Computed values

Formula	Method	Remark	Thermochemical threshold at 0 K [eV]
the gas-phase dissociative electron attachment e⁻ + Ta(NH2) → Ta + NH2⁻	CCSD(T)//ωB97X-D3(BJ)	not checked against measurements; an atom's spin-orbit lowering may be too small	3.17
the gas-phase dissociative ionization e⁻ + SiH3(NEtMe) → SiH3 + NEtMe⁺ (rearranged) + 2 e⁻	CCSD(T)//ωB97X-D3(BJ)	not checked against measurements	9.03
dissociative ionization of gas-phase CHFClI by electron impact to give CFClI⁺ + H + 2e⁻	ωB97M-V//ωB97X-D3(BJ)	-	11.90
gas-phase dissociative ionization e⁻ + SiMeBr → SiBr + CH3⁺ + 2 e⁻	r2SCAN-D4//ωB97X-D3(BJ)	not checked against measurements	13.00